DFT results

| crystal | symmetry | method | result |
|---|---|---|---|
| BaRhO2 | Cmcm | GGA-PBEsol | density of states within about 0.2 eV of the Fermi level 0.457 states/eV per atom |
| KBrF | I4/mmm | TM | volume 23.1 Å³ per atom |